{"formula": "Sc2In3Al3N8", "sg": "Cmm2", "case": "+0.75% shear strain between [100] and [001]", "xc": "PET-OMAD-S (machine-learned potential)", "strain energy [meV atom⁻¹]": 0.184, "shearing stress (τ) [GPa]": 0.593}
{"formula": "ordered GaTe0.5Se0.5", "case": "isolated sheet, +1% equibiaxial in-plane strain", "xc": "PET-OMat-S (machine-learned potential)", "strain energy [meV atom⁻¹]": 1.648, "mean in-plane 2D stress (positive = tensile) [N/m]": 0.752}
{"formula": "Cu2ZnO4", "sg": "I41/amd", "case": "-1% biaxial strain in the (110) plane", "xc": "DFT-PBE", "strain energy [meV atom⁻¹]": 0.834, "avg. in-plane stress (+ = tension) [GPa]": -0.709}
{"formula": "ThSi", "sg": "P63/mmc", "case": "-3% uniaxial strain along [0001]", "xc": "PET-OMat-S (machine-learned potential)", "strain energy [meV atom⁻¹]": 19.27, "longitudinal stress in uniaxial tension (+) or compression (−) [GPa]": -6.580}